With r²SCAN, we obtain for RbCa$_2$Cl$_5$(100) surface (space group Immm) (6.3 Å thick film) a calculated band gap of 4.7 eV.
With HSE12, we obtain for RbCaCO$_3$F(11-20) surface (space group P-6m2) (10.2 Å thick film) a calculated band gap of 5.9 eV.